First-principles data

Compound, Theory, Energy relative to the C2 structure [meV/atom]
α-cristobalite O2Si, WC, -47.21